CuMoO4 in No. 65
functional: HSE06
formation energy: -1.38 eV atom⁻¹
experimental value: CuMoO4 (P-1): formation enthalpy = -225 kcal/mol (298 K)